Computed values

* trigonal Mg2 O4 Si1 (P-3m1, trigonal), +3% biaxial strain in the (0001) plane: r2SCAN energy relative to the unstrained cell 13.28 meV/atom, mean in-plane stress, positive in tension 6.420 GPa
* VTi2SiC4 (P3m1), -0.5% uniaxial strain along [11-20]: PET-OMat-S (machine-learned potential) energy relative to the unstrained cell 0.183 meV/atom, uniaxial stress, positive in tension -1.015 GPa
* trigonal Al1 As2 Ga3 P2 (P3m1, trigonal), +0.8% uniaxial strain along [1-100]: r2SCAN energy relative to the unstrained cell 0.578 meV/atom, uniaxial stress, positive in tension 1.075 GPa
* cubic Co2 Nb1 Zn1 (Fm-3m, cubic), +2.4% biaxial strain in the (001) plane, other dimensions held: LDA (remark: doubtful) energy relative to the unstrained cell 18.52 meV/atom, mean in-plane stress, positive in tension 9.886 GPa
* KNaPb2Br6 (R3), +0.8% uniaxial strain along [1-100]: r²SCAN+rVV10 energy relative to the unstrained cell 0.079 meV/atom, uniaxial stress, positive in tension 0.092 GPa
* moganite (SiO2), +1.5% biaxial strain in the (100) plane: PBEsol energy relative to the unstrained cell 0.801 meV/atom, mean in-plane stress, positive in tension 0.644 GPa
* In3Ga2P4Sb (Cm), +1.5% shear strain between [100] and [010]: MACE-MPA-0 (machine-learned potential) energy relative to the unstrained cell 0.432 meV/atom, shear stress 0.356 GPa
* monoclinic Ge1 In2 Pb1 Te2 (Cm, monoclinic), +1% biaxial strain in the (001) plane: r²SCAN+rVV10 energy relative to the unstrained cell 1.585 meV/atom, mean in-plane stress, positive in tension 0.729 GPa
* rhombohedral C7 Mo2 Si2 Ti3 (R3m, rhombohedral), -2.25% biaxial strain in the (0001) plane, other dimensions held: PBEsol energy relative to the unstrained cell 17.32 meV/atom, mean in-plane stress, positive in tension -10.56 GPa
* tetragonal Al2 Mg1 Se4 (I-42m, tetragonal), -1.5% biaxial strain in the (001) plane: PET-OMAD-S (machine-learned potential) energy relative to the unstrained cell 2.888 meV/atom, mean in-plane stress, positive in tension -1.275 GPa
* rhombohedral Cd1 S1 (R3m, rhombohedral), +2.25% biaxial strain in the (0001) plane: r2SCAN energy relative to the unstrained cell 7.431 meV/atom, mean in-plane stress, positive in tension 2.051 GPa
* tetragonal Cl4 Cs2 Rb1 Tl1 (I4/mmm, tetragonal), +2% uniaxial strain along [001]: PET-OMAD-S (machine-learned potential) energy relative to the unstrained cell 1.505 meV/atom, uniaxial stress, positive in tension 0.615 GPa
* monoclinic F1 O3 Se1 Y1 (P2_1/m, monoclinic), -0.75% uniaxial strain along [100]: PET-MAD-S 1.6 (machine-learned potential) energy relative to the unstrained cell 0.469 meV/atom, uniaxial stress, positive in tension -1.186 GPa
* B2NP (P3m1), +3% biaxial strain in the (11-20) plane, other dimensions held: MACE-MPA-0 (machine-learned potential) energy relative to the unstrained cell 26.89 meV/atom, mean in-plane stress, positive in tension 15.72 GPa
* CsPbBr3 (Cmcm), +2.4% biaxial strain in the (010) plane: PBEsol energy relative to the unstrained cell 2.699 meV/atom, mean in-plane stress, positive in tension 0.501 GPa
* tetragonal Cd1 Hg1 Se4 Zn2 (P-42m, tetragonal), +4.5% shear strain between [110] and [001]: PBEsol energy relative to the unstrained cell 4.583 meV/atom, shear stress 1.293 GPa